{"compound": "B6 Ta2 W1", "space_group": "R-3m", "system": "+2% [11-20] uniaxial strain, lateral dimensions fixed", "method": "WC", "density of states within about 0.2 eV of the Fermi energy [states/eV per atom]": 0.377}
{"compound": "Au3 In1 Sb2", "space_group": "Cmcm", "system": "[100] axis strained uniaxially by -1%", "method": "PBEsol", "density of states within about 0.4 eV of the Fermi energy [states/eV per atom]": 0.368, "E(ε) − E(0) [meV/atom]": 0.360, "uniaxial stress (+ tensile, − compressive) [GPa]": -0.391}
{"compound": "Ga6 In1 P4 Sb3", "space_group": "Cm", "system": "[010] axis strained uniaxially by +0.5%", "method": "r2SCANh", "computed smallest direct gap [eV]": 0.853, "median of the energy distribution of optical transitions [eV]": 4.350}
{"compound": "ordered HgSe0.5Te0.5", "space_group": "R3m", "method": "PBEsol", "cell parameter a [Å]": 4.481, "unit-cell edge length c [Å]": 43.84, "volumetric mass density [g/cm³]": 7.941, "mean NN distance [Å]": 2.715}
{"compound": "NbHf2O6", "space_group": "P42/mnm", "method": "r²SCAN", "formation energy from the elements [eV per atom]": -3.46}
{"compound": "Cs1 In2 K1 O2", "space_group": "Cm", "method": "B1WC", "computed bandgap energy [eV]": 1.44}
{"compound": "Ga2 In1 N6 Sb3", "space_group": "Amm2", "method": "HSE06", "computed bandgap energy [eV]": 0.00}
{"compound": "Al1 B2 In1 N4", "space_group": "P3m1", "method": "HSE03", "computed smallest direct gap [eV]": 1.821, "median of the energy distribution of optical transitions [eV]": 9.489}